DFT results

compound & space group & system & functional & remark & result \\
\hline
MAX-phase Ti2GaN & - & zirconium atom occupying a titanium lattice site, 1 in 16 & HSE & - & average DOS within approximately ±0.4 eV of the Fermi level 0.314 states/eV per atom \\
V7Rh & Im-3m & platinum atom occupying a rhodium lattice site, 1 in 4 & r2SCAN+rVV10 & - & average DOS within approximately ±0.4 eV of the Fermi level 1.153 states/eV per atom \\
Ti3NbRu3Co & Amm2 & - & N12 & - & average DOS within approximately ±0.4 eV of the Fermi level 0.715 states/eV per atom; spin polarization near EF 13.25 %; maximum spin magnetic moment on a single atom 1.096 μB \\
Fe3Pd13 & Amm2 & Cu substituting for Pd (site 3 of 7), 1 in 26 & HSEsol & - & average DOS within approximately ±0.4 eV of the Fermi level 0.426 states/eV per atom; spin polarization near EF -47.70 %; maximum spin magnetic moment on a single atom 3.818 μB \\
AlB2-type MnB2 & P6/mmm & As substituting for Mn, 1 in 8 & r2SCAN+rVV10 & not the ground state & average DOS within approximately ±0.4 eV of the Fermi level 0.354 states/eV per atom; spin polarization near EF 43.94 %; total magnetic moment per cell 22.64 μB; maximum spin magnetic moment on a single atom 3.480 μB \\
Lu2Au2Sn & P4_2/mnm & - & HISS & - & average DOS within approximately ±0.4 eV of the Fermi level 0.279 states/eV per atom \\
Ti5Sn3 & P6_3/mcm & rhodium atom occupying a titanium lattice site (8-fold site), 1 in 20 & SCAN+rVV10 & - & average DOS within approximately ±0.4 eV of the Fermi level 0.885 states/eV per atom \\
ScNi7 & P-6m2 & palladium atom occupying a nickel lattice site (site 3 of 3), 1 in 21 & SOGGA & - & average DOS within approximately ±0.4 eV of the Fermi level 1.340 states/eV per atom; spin polarization near EF -39.30 %; total magnetic moment per cell 6.97 μB; maximum spin magnetic moment on a single atom 0.454 μB \\
L12 TaIr3 & Pm-3m & - & HSE12s & - & average DOS within approximately ±0.4 eV of the Fermi level 0.220 states/eV per atom \\
Ta4V2C3 & P3m1 & neutral Ta vacancy (site 2 of 4), 36-atom cell & r2SCAN+SOC & - & average DOS within approximately ±0.4 eV of the Fermi level 0.458 states/eV per atom \\
BaAu2AlSn & P4/nmm & neutral Sn vacancy, 30-atom cell & GGA-PBEsol & doubtful: it relaxed to a cell whose proportions differ from the given one's by over 8% & average DOS within approximately ±0.4 eV of the Fermi level 0.489 states/eV per atom \\
Mg7Sn & I4/mmm & indium atom occupying a tin lattice site, 1 in 9 & HSEsol & - & average DOS within approximately ±0.4 eV of the Fermi level 0.340 states/eV per atom \\